Computed values

Crystal	Case	Theory	Remark	Result
two-atom system of uncharged F and Cr in free space	pair energy minus the sum of the isolated-atom energies, lowest state found	scalar-relativistic r2SCAN	not checked against measurements	pair potential V(r) at r = 0.4 Å 916.7 eV; pair potential V(r) at r = 0.45 Å 653.5 eV; pair potential V(r) at r = 0.5 Å 463.6 eV; pair potential V(r) at r = 0.6 Å 241.8 eV; pair potential V(r) at r = 0.7 Å 134.1 eV; pair potential V(r) at r = 0.8 Å 79.05 eV
two-atom system of uncharged Cl and Sr in free space	pair energy minus the sum of the isolated-atom energies, lowest state found	scalar-relativistic r2SCAN	not checked against measurements	pair potential V(r) at r = 1.8 Å 2.712 eV; pair potential V(r) at r = 2 Å -1.647 eV; pair potential V(r) at r = 2.2 Å -3.699 eV
an isolated pair of neutral N and Kr atoms	lowest electronic state found, relative to the separate atoms	scalar-relativistic PBE0	not checked against measurements	pair potential V(r) at r = 0.9 Å 74.34 eV; pair potential V(r) at r = 1 Å 44.95 eV; pair potential V(r) at r = 1.1 Å 27.37 eV; pair potential V(r) at r = 1.2 Å 16.94 eV; pair potential V(r) at r = 1.3 Å 10.77 eV; pair potential V(r) at r = 1.4 Å 7.137 eV
two-atom system of uncharged Y and Ir in free space	pair energy minus the sum of the isolated-atom energies, lowest state found	scalar-relativistic ωB97M-V	not checked against measurements	pair potential V(r) at r = 0.35 Å 10135.3 eV; pair potential V(r) at r = 0.4 Å 6972.5 eV; pair potential V(r) at r = 0.45 Å 4894.8 eV; pair potential V(r) at r = 0.5 Å 3461.6 eV; pair potential V(r) at r = 0.6 Å 1843.9 eV; pair potential V(r) at r = 0.7 Å 1062.0 eV